Compound, Space group, Theory, Result
Ta7Al, Im-3m, DFT (PBEsol), density ρ 15.45 g/cm^3; formation energy ΔE_cp relative to the most competing phases 51 meV per atom; DOS at E_F 1.03 per eV per atom
rhombohedral Mn2 Ni1 O6 Ti1, "R3̄, #148", r²SCAN+U, density ρ 5.09 g/cm^3; formation energy ΔE_cp relative to the most competing phases 40 meV per atom